Computed values

1. reaction Ir(MeCp)(cod)* → Ir(MeCp)* + cod* on Ir(111), cod: 1,5-cyclooctadiene: rev-vdW-DF2 (remark: DFT didn't follow the whole path) d(Ir–C) at the transition state for the bond being cleaved 2.31 Å, magnitude of the TS imaginary frequency with the slab atoms held fixed 167 cm-1, net Bader charge of the adsorbate at the transition state 0.50 e, ZPE(TS) − ZPE(reactant state) -0.10 eV